- the reaction CHCHCC(O)CH2CH2CC* + O* → CCHCC(O)CH2CH2CC* + OH* on Ir(100): rev-vdW-DF2 (remark: not checked against measurements) reaction energy at infinite separation of the adsorbed species 0.33 eV